| Formula | System | Functional | Remark | Result |
|---|---|---|---|---|
| gaseous Co(NMe2)2⁻ | triplet, anion of: bis(dimethylamido)cobalt | ωB97X-D3(BJ) | - | Co–N interatomic distance (central atom to ligand) 1.874 Å; θ(N–Co–N) 180 degrees |
| gaseous Co(NMe2)2⁺ | quintet, cation of: bis(dimethylamido)cobalt | ωB97X-D3(BJ) | a ground state's spin is unsure | Co–N interatomic distance (central atom to ligand) 1.845 Å; θ(N–Co–N) 180 degrees |
| gaseous Co(NH2)⁺ | quartet, cation of: amidocobalt | ωB97X-D3(BJ) | - | distance between Co and N 1.776 Å |
| the gas-phase protolysis CoCp2 + N2H4 → Co(NH2NH)Cp + CpH | - | ωB97X-D3(BJ) | - | length of the newly formed Co–N bond in the first product 1.84 Å; Mayer's bond order for the new cobalt-nitrogen bond in the first-listed product 1.45; q_Hirshfeld(Co) in product 1 0.11 e; r(H–C) for the bond formed in the second product 1.11 Å; Mayer bond order of the new H-C bond in the second product 0.92 |